Simulation summary

We ran the study of a defect (r²SCAN, against HSE06's band edges, with one trapped carrier's self-interaction removed) on As incorporated on the Se sublattice (As_Se) in SnCa3Se4 (space group P2/c) and found that its E_f(defect) at EF = (EV + EC)/2 for the most favorable chemical potentials is 0.65 eV.
We ran the study of a defect (r²SCAN, against HSE06's band edges, with one trapped carrier's self-interaction removed) on Na at an interstitial site (Na_i) in orthorhombic perovskite GaLaO3 and found that its E_f(defect) at EF = (EV + EC)/2 for the most favorable chemical potentials is 3.89 eV and its mid-gap formation enthalpy ΔHf of the Na interstitial (Δμ_Na = 0 relative to the element) is 2.99 eV.
We ran the study of a defect (r²SCAN+rVV10, against HSE06's band edges, with one trapped carrier's self-interaction removed) on P incorporated on the S sublattice (P_S) in Zn4SeS3 (space group P3m1) and found that its E_f(defect) at EF = (EV + EC)/2 for the most favorable chemical potentials is 0.26 eV.
When H at an interstitial site (H_i) in BeCuAgSiTe4 (space group I-4) is calculated with the study of a defect (r²SCAN, against HSE06's band edges), the E_f(defect) at EF = (EV + EC)/2 for the most favorable chemical potentials is 1.61 eV.
We ran the study of a defect (r²SCAN, against HSE06's band edges) on H at an interstitial site (H_i) in CuYBaS3 (space group Cmcm) and found that its E_f(defect) at EF = (EV + EC)/2 for the most favorable chemical potentials is 1.57 eV and its formation energy of H_i⁺ at the VBM is 0.51 eV.
We ran the study of a defect (r²SCAN, against HSE06's band edges, with one trapped carrier's self-interaction removed) on N on O's site in DyCuO2 (space group R-3m) and found that its E_f(defect) at EF = (EV + EC)/2 for the most favorable chemical potentials is 3.55 eV.
We ran the study of a defect (r²SCAN, against HSE06's band edges) on H at an interstitial site (H_i) in Al3CdSb3Te (space group Pmm2) and found that its E_f(defect) at EF = (EV + EC)/2 for the most favorable chemical potentials is 1.37 eV.
When Ca on Nd's site in BaNd2PdO5 (space group P4/mbm) is calculated with the study of a defect (r²SCAN+rVV10, against HSE06's band edges, with one trapped carrier's self-interaction removed), the E_f(defect) at EF = (EV + EC)/2 for the most favorable chemical potentials is -0.51 eV.
When H at an interstitial site (H_i) in As2Te3 (space group P2_1/c) is calculated with the study of a defect (r²SCAN+rVV10, against HSE06's band edges), the E_f(defect) at EF = (EV + EC)/2 for the most favorable chemical potentials is 1.32 eV.
When N incorporated on the O sublattice (N_O) in Ca4BaO5 (space group R-3m) is calculated with the study of a defect (r²SCAN, against HSE06's band edges), the E_f(defect) at EF = (EV + EC)/2 for the most favorable chemical potentials is 1.43 eV.
We ran the study of a defect (r²SCAN+rVV10, against HSE06's band edges) on H at an interstitial site (H_i) in CdHg4Se5 (space group I-4m2) and found that its E_f(defect) at EF = (EV + EC)/2 for the most favorable chemical potentials is 0.68 eV.
We ran the study of a defect (r²SCAN+rVV10, against HSE06's band edges) on Al incorporated on the Sn sublattice (Al_Sn) in Sn2Zn2SbP3 (space group C2) and found that its E_f(defect) at EF = (EV + EC)/2 for the most favorable chemical potentials is 0.14 eV.
When H at an interstitial site (H_i) in Al2Ca3As4 (space group Pnnm) is calculated with the study of a defect (r²SCAN+rVV10, against HSE06's band edges), the E_f(defect) at EF = (EV + EC)/2 for the most favorable chemical potentials is 1.42 eV.
We ran the study of a defect (r²SCAN, against HSE06's band edges) on H at an interstitial site (H_i) in MgCuAgSiTe4 (space group I-4) and found that its E_f(defect) at EF = (EV + EC)/2 for the most favorable chemical potentials is 1.64 eV.
We ran the study of a defect (r²SCAN+rVV10, against HSE06's band edges) on Sb on Te's site in Li2InAlTeSe3 (space group Pc) and found that its E_f(defect) at EF = (EV + EC)/2 for the most favorable chemical potentials is 1.39 eV.
We ran the study of a defect (r²SCAN+rVV10, against HSE06's band edges) on N incorporated on the O sublattice (N_O) in SiOS3 (space group I-4) and found that its E_f(defect) at EF = (EV + EC)/2 for the most favorable chemical potentials is 1.52 eV.